First-principles data

## B2 muriate of potash (No. 221), (110)-oriented surface, slab thickness = 13.2 Å
DFT (r2SCAN) results
mean NN distance: 3.240 Å
extent of the slab's atomic coordinates along the surface normal: 10.69 Å
shortest interatomic contact: 3.213 Å

## barium monosilicide (No. 63), (100)-oriented surface, slab thickness = 7.4 Å
DFT-PBEsol results
electron work function: 3.1 eV

## Ga5AlN6 (No. 157), (10-10)-oriented surface, slab thickness = 9.6 Å
DFT-PBE results
mean NN distance: 1.901 Å
extent of the slab's atomic coordinates along the surface normal: 8.083 Å
shortest interatomic contact: 1.849 Å

## Ru2Ni (No. 164), (11-20)-oriented surface, slab thickness = 5.3 Å
DFT-PBEsol results
mean NN distance: 2.459 Å
extent of the slab's atomic coordinates along the surface normal: 3.651 Å
shortest interatomic contact: 2.440 Å